cubic SrCu$_3$Ge$_4$O$_{12}$ (Im$\bar{3}$), (001) in-plane biaxial strain of +2%, no out-of-plane cell relaxation; HSE; largest spin moment on one atom 0.743 μB; energy relative to the unstrained cell 12.00 meV/atom; mean in-plane stress, positive in tension 9.984 GPa
langasite Ba$_3$Fe$_3$Si$_2$TaO$_{14}$, parallel spins; LC-ωPBE; net magnetic moment 0.65 μB/atom
tetragonal HfNiSiAs (P4/nmm); SOGGA; volume 14.8 Å³/atom
monoclinic CdZn$_5$STe$_3$Se$_2$ (Pm), lattice fixed to that of MgZn$_5$STe$_3$Se$_2$; GLLB-SC; hole mass (harmonic mean over directions) 0.280 m_e
Pb3STeSe (#12), -2.4% (100) biaxial strain; GGA-PBEsol; volume 28.4 Å³/atom
orthorhombic InSb (indium(III) antimonide) (Cmcm), (100) in-plane biaxial strain of -1%; MS-PBEl; calculated band gap 0.00 eV; vs measured: unstrained InSb (cubic, F-43m): band gap = 0.18 eV (300 K)
rhombohedral AuAlSe$_2$ (R$\bar{3}$m); vdW-DF2; bulk modulus 50 GPa
hexagonal Fe$_2$Co$_7$ (P$\bar{6}$2m); r²SCAN; formation energy 0.04 eV/atom